DFT results

C$_{24}$H$_{42}$As$_2$Cl$_2$Pt in P$\bar{1}$ was studied in r²SCAN+rVV10, where its elastic stiffness C11 equals 18.8 GPa, its elastic stiffness C12 equals 9.7 GPa, its elastic stiffness C13 equals 11.2 GPa, its elastic stiffness C22 equals 17.8 GPa, its elastic stiffness C23 equals 7.9 GPa and its elastic stiffness C33 equals 16.2 GPa.
Within r²SCAN, SrCa$_4$Au$_5$ in P4/mmm is found to have an elastic stiffness C11 of 78.3 GPa, an elastic stiffness C12 of 40.5 GPa, an elastic stiffness C13 of 40.3 GPa, an elastic stiffness C33 of 80.3 GPa, an elastic stiffness C44 of 23.4 GPa and an elastic stiffness C66 of 21.6 GPa.
Zr$_2$GaSi in P2$_1$/m was studied in r²SCAN, where its elastic stiffness C11 equals 286 GPa, its elastic stiffness C12 equals 59.2 GPa, its elastic stiffness C13 equals 77.0 GPa, its elastic stiffness C22 equals 250 GPa, its elastic stiffness C23 equals 96.7 GPa and its elastic stiffness C33 equals 213 GPa.
CrP4O12 in P-1 was studied in r²SCAN+U, where its elastic stiffness C11 equals 88.6 GPa, its elastic stiffness C12 equals 10.4 GPa, its elastic stiffness C13 equals 16.0 GPa, its elastic stiffness C22 equals 81.3 GPa, its elastic stiffness C23 equals 14.2 GPa and its elastic stiffness C33 equals 76.6 GPa.
Sc$_3$Ru$_2$PdGa$_3$ in P$\bar{6}$2m was studied in r²SCAN, where its elastic stiffness C11 equals 166 GPa, its elastic stiffness C12 equals 133 GPa, its elastic stiffness C13 equals 110 GPa, its elastic stiffness C33 equals 139 GPa and its elastic stiffness C44 equals 52.9 GPa.
Sn(PF$_6$)F in P1 was studied in r²SCAN+rVV10, where its elastic stiffness C24 equals -10.0 GPa, its elastic stiffness C25 equals 2.8 GPa, its elastic stiffness C26 equals 2.2 GPa, its elastic stiffness C34 equals -3.8 GPa, its elastic stiffness C35 equals -3.4 GPa and its elastic stiffness C36 equals 2.5 GPa.
CoGeTe$_3$ in R$\bar{3}$ was studied in r²SCAN+rVV10, where its elastic stiffness C11 equals 136 GPa, its elastic stiffness C12 equals 38.3 GPa, its elastic stiffness C13 equals 13.9 GPa, its elastic stiffness C33 equals 29.3 GPa, its elastic stiffness C44 equals 7.2 GPa and its elastic stiffness C14 equals -0.7 GPa.
Hf$_3$NiIr$_2$ZnGa$_2$ in Amm2 was studied in r²SCAN, where its elastic stiffness C11 equals 192 GPa, its elastic stiffness C12 equals 149 GPa, its elastic stiffness C13 equals 154 GPa, its elastic stiffness C22 equals 275 GPa, its elastic stiffness C23 equals 118 GPa and its elastic stiffness C33 equals 275 GPa.
Within r²SCAN+rVV10, CaSb$_3$ in P$\bar{1}$ is found to have an elastic stiffness C44 of 21.2 GPa, an elastic stiffness C55 of 21.6 GPa, an elastic stiffness C66 of 22.7 GPa, an elastic stiffness C14 of 5.1 GPa, an elastic stiffness C15 of -6.8 GPa and an elastic stiffness C16 of -5.4 GPa.
La2CuSn in P21/m was studied in r²SCAN, where its elastic stiffness C44 equals 31.2 GPa, its elastic stiffness C55 equals 15.9 GPa, its elastic stiffness C66 equals 27.9 GPa, its elastic stiffness C15 equals -1.2 GPa, its elastic stiffness C25 equals -1.4 GPa and its elastic stiffness C35 equals -0.9 GPa.
Within r²SCAN, Pb$_6$B$_{10}$O$_{21}$ in P$\bar{1}$ is found to have an elastic stiffness C11 of 122 GPa, an elastic stiffness C12 of 39.0 GPa, an elastic stiffness C13 of 20.0 GPa, an elastic stiffness C22 of 106 GPa, an elastic stiffness C23 of 33.9 GPa and an elastic stiffness C33 of 60.5 GPa.
Within r²SCAN, Ca$_2$Ni$_2$In in C2/c is found to have an elastic stiffness C46 of 0.3 GPa.
Within r²SCAN, MgAg$_4$In in C2/m is found to have an elastic stiffness C11 of 149 GPa, an elastic stiffness C12 of 75.8 GPa, an elastic stiffness C13 of 32.4 GPa, an elastic stiffness C22 of 115 GPa, an elastic stiffness C23 of 72.8 GPa and an elastic stiffness C33 of 152 GPa.
Within r²SCAN+rVV10, Te$_3$SeO$_8$ in P$\bar{1}$ is found to have an elastic stiffness C45 of 5.2 GPa, an elastic stiffness C46 of -1.1 GPa and an elastic stiffness C56 of 1.0 GPa.
Within r²SCAN, CuGaAlO4 in P4122 is found to have an elastic stiffness C11 of 397 GPa, an elastic stiffness C12 of 108 GPa, an elastic stiffness C13 of 159 GPa, an elastic stiffness C33 of 245 GPa, an elastic stiffness C44 of 111 GPa and an elastic stiffness C66 of 50.5 GPa.
Sr$_2$Zn$_3$GaGe$_4$ in P$\bar{4}$m2 was studied in r²SCAN, where its elastic stiffness C11 equals 84.0 GPa, its elastic stiffness C12 equals 67.5 GPa, its elastic stiffness C13 equals 34.7 GPa, its elastic stiffness C33 equals 126 GPa, its elastic stiffness C44 equals 46.9 GPa and its elastic stiffness C66 equals 30.9 GPa.
PtIrTe6 in R-3 was studied in r²SCAN+rVV10, where its elastic stiffness C15 equals -0.3 GPa.
PrOs4B4 in P42/n was studied in r²SCAN, where its elastic stiffness C11 equals 377 GPa, its elastic stiffness C12 equals 216 GPa, its elastic stiffness C13 equals 191 GPa, its elastic stiffness C33 equals 491 GPa, its elastic stiffness C44 equals 128 GPa and its elastic stiffness C66 equals 133 GPa.
C$_{16}$H$_{20}$FeN$_{14}$S$_2$ in P$\bar{1}$ was studied in r²SCAN+rVV10, where its elastic stiffness C24 equals -0.3 GPa, its elastic stiffness C25 equals -2.5 GPa, its elastic stiffness C26 equals 2.6 GPa, its elastic stiffness C34 equals -8.8 GPa, its elastic stiffness C35 equals -6.1 GPa and its elastic stiffness C36 equals 4.3 GPa.
Ce(H2PO2)3·H2O in P-1 was studied in r²SCAN+rVV10, where its elastic stiffness C45 equals -2.5 GPa, its elastic stiffness C46 equals 0.4 GPa and its elastic stiffness C56 equals 0.3 GPa.
Within r²SCAN, Sm3GaO6 in Cmc21 is found to have an elastic stiffness C11 of 242 GPa, an elastic stiffness C12 of 84.2 GPa, an elastic stiffness C13 of 95.3 GPa, an elastic stiffness C22 of 233 GPa, an elastic stiffness C23 of 94.9 GPa and an elastic stiffness C33 of 283 GPa.
Within r²SCAN, Ca$_2$RhSbO$_6$ in P2$_1$/c is found to have an elastic stiffness C44 of 86.6 GPa, an elastic stiffness C55 of 64.5 GPa, an elastic stiffness C66 of 104 GPa, an elastic stiffness C15 of -4.7 GPa, an elastic stiffness C25 of -8.1 GPa and an elastic stiffness C35 of 24.3 GPa.
Within r²SCAN, β-lithium stannate is found to have an elastic stiffness C11 of 241 GPa, an elastic stiffness C12 of 74.6 GPa, an elastic stiffness C13 of 27.2 GPa, an elastic stiffness C22 of 234 GPa, an elastic stiffness C23 of 28.4 GPa and an elastic stiffness C33 of 176 GPa.
Within r²SCAN, Ca$_2$Hf$_3$O$_8$ in C2/m is found to have an elastic stiffness C46 of -4.5 GPa.
Ca$_4$Pd$_2$Ag$_5$ in P2/m was studied in r²SCAN, where its elastic stiffness C11 equals 95.6 GPa, its elastic stiffness C12 equals 40.1 GPa, its elastic stiffness C13 equals 40.1 GPa, its elastic stiffness C22 equals 68.1 GPa, its elastic stiffness C23 equals 46.7 GPa and its elastic stiffness C33 equals 80.0 GPa.
Within r²SCAN+U, LuTiO$_3$ in Cc is found to have an elastic stiffness C44 of 94.7 GPa, an elastic stiffness C55 of 104 GPa, an elastic stiffness C66 of 70.5 GPa, an elastic stiffness C15 of -7.3 GPa, an elastic stiffness C25 of -1.5 GPa and an elastic stiffness C35 of -6.7 GPa.
Within r²SCAN, La$_8$Ge$_5$Bi in I$\bar{4}$ is found to have an elastic stiffness C11 of 96.3 GPa, an elastic stiffness C12 of 27.6 GPa, an elastic stiffness C13 of 28.3 GPa, an elastic stiffness C33 of 103 GPa, an elastic stiffness C44 of 25.8 GPa and an elastic stiffness C66 of 24.0 GPa.
Within r²SCAN, Al$_3$O$_4$F in Cc is found to have an elastic stiffness C46 of -2.0 GPa.
Within r²SCAN, barium selenite in Pnma is found to have an elastic stiffness C11 of 77.8 GPa, an elastic stiffness C12 of 21.3 GPa, an elastic stiffness C13 of 25.1 GPa, an elastic stiffness C22 of 94.2 GPa, an elastic stiffness C23 of 45.0 GPa and an elastic stiffness C33 of 94.5 GPa.
Ni$_7$PtAs$_2$ in I4/mmm was studied in r²SCAN, where its elastic stiffness C11 equals 223 GPa, its elastic stiffness C12 equals 168 GPa, its elastic stiffness C13 equals 166 GPa, its elastic stiffness C33 equals 227 GPa, its elastic stiffness C44 equals 82.2 GPa and its elastic stiffness C66 equals 85.5 GPa.
BaRhTaO$_6$ in P312 was studied in r²SCAN, where its elastic stiffness C11 equals 185 GPa, its elastic stiffness C12 equals 100 GPa, its elastic stiffness C13 equals 60.1 GPa, its elastic stiffness C33 equals 103 GPa, its elastic stiffness C44 equals 31.9 GPa and its elastic stiffness C15 equals 16.8 GPa.
Nb$_5$RuPt$_4$ in P4/mmm was studied in r²SCAN, where its elastic stiffness C11 equals 420 GPa, its elastic stiffness C12 equals 108 GPa, its elastic stiffness C13 equals 189 GPa, its elastic stiffness C33 equals 395 GPa, its elastic stiffness C44 equals 126 GPa and its elastic stiffness C66 equals 45.2 GPa.